DFT results

compound	symmetry	system	method	remark	result	expt.
wurtzite magnesium telluride	P6_3mc	+1% uniaxial strain along [1-100]	HSE06@PBE	-	calculated Eg^dir 3.245 eV	unstrained MgTe (β, wurtzite, P63mc): band gap = 3.49 eV (direct)
InAuSb2	P3m1	-	PBE	-	lowest optical-branch frequency at the BZ center (negative for an imaginary mode) 26.88 cm⁻¹	-
HfNbSi2C4	P3m1	-1.5% uniaxial strain along [0001]	PBEsol	-	atomic volume 12.5 Å³ per atom	-
WRu	P4/mmm	-	MS2	-	near-Fermi-level density of states (DOS, window half-width ≈ 0.2 eV) 0.976 states/eV per atom; ⟨vF⟩ 6.005 10⁵ m/s	-
ordered PbS0.75Se0.25	Pm	-	PET-OMAD-S (machine-learned potential)	doubtful	GH 24.61 GPa; modulus of elasticity (Hill average) 63.96 GPa; VRH Poisson's ratio 0.300; longitudinal sound velocity vl (polycrystalline) 3.302 km s⁻¹; polycrystalline transverse sound velocity 1.766 km s⁻¹; θD from the mean sound velocity 197.2 K	-
C15 NbCr2	-	+3% biaxial strain in the (001) plane, other dimensions held	PBE	-	calculated band gap 0.00 eV	-
alpha-quartz silicon dioxide	-	-1% biaxial strain in the (0001) plane	PBE	-	calculated band gap 5.73 eV	unstrained SiO2 (quartz, P3121): band gap = 9.0 eV (approximate)
ordered InP0.5Sb0.5	R-3m	-	PET-OMat-S (machine-learned potential)	-	lowest optical-branch frequency at the BZ center (negative for an imaginary mode) 60.20 cm⁻¹	-
SrFe2ZrO6	R32	-	PBE	-	maximum site-projected spin moment 3.711 μ_B	-
Pb2RuTaO6	P4/mmm	-	MACE-MPA-0 (machine-learned potential)	-	elastic constant C44 42.89 GPa	-
geikielite (magnesium metatitanate)	-	-	PBE0	-	calculated Eg^dir 5.920 eV	band gap = 3.7 eV (298 K)
L10 NiCu	-	-	PBE	-	ρλ figure of merit for c-axis transport 9.289 10⁻¹⁶ Ω m²	-